Computed values

We ran PBE on Al<sub>3</sub>Li with 3% Ru substituted for Al and found that its antiphase boundary energy on the glide plane is 67 mJ/m², its antiphase boundary energy on the cross-slip plane is 69 mJ/m², its change of the lattice constant by the solute is -0.723 % and its site-exchange energy is -0.42 eV.